compound & case & functional & remark & result \\
\hline
bare Co(0001) slab & surface Co atom (bonded to H and 9 Co; level with the adsorbate-free surface's top heavy atom; one of 2 alike) beside the adsorbed product of the step NMe2* → MeN=CH2* + H* (earlier: NMe2 is adsorbed alone), coverage 1.19 per nm² & r²SCAN ΔSCF on r²SCAN+rVV10 geometries & its lab check passed, but had no case like this; the product may have lower forms; about the mean of a spin-split line & core-level Co 2p3/2 binding-energy shift (relative to the substrate's own line) -0.02 eV; initial-state part of the Co 2p3/2 shift (relative to the substrate's own line) -0.03 eV; final-state (screening) part of the Co 2p3/2 shift (relative to the substrate's own line) 0.01 eV \\
O-covered Ir(111) (0.25 ML, fcc sites, 2×2) & Co atom (bonded to 7 C, and to Ir of the surface) of intact adsorbed CoCp(CO)2, coverage 0.98 per nm² & r²SCAN ΔSCF on r²SCAN+rVV10 geometries & not checked against measurements; at best metastable, as a reacted form is lower; a bond of the surface opens; less sure for a transition metal in a compound & core-level Co 2p3/2 binding-energy shift (relative to Co bonded to 7 C in gaseous CoCp(CO)2, after adding the adsorbate-free surface's work function) -1.81 eV; initial-state part of the Co 2p3/2 shift (relative to Co bonded to 7 C in gaseous CoCp(CO)2, after adding the adsorbate-free surface's work function) 1.50 eV; final-state (screening) part of the Co 2p3/2 shift (relative to Co bonded to 7 C in gaseous CoCp(CO)2, after adding the adsorbate-free surface's work function) -3.31 eV \\
bare β-Si3N4(0001) & Co atom (bonded to 4 C and Co, and to N and Si of the surface) of intact adsorbed dicobalt hexacarbonyl tert-butylacetylene, coverage 0.67 per nm² & PBEsol ΔSCF on r²SCAN+rVV10 geometries & not checked against measurements; the surface is metastable, as it has a lower form; partly dissociated, with a bond stretched by over 18%; at best metastable, as a reacted form is lower; a bond of the surface opens; less sure for a transition metal in a compound & core-level Co 2p3/2 binding-energy shift (relative to Co bonded to 5 C and Co in gaseous CCTBA) -1.56 eV \\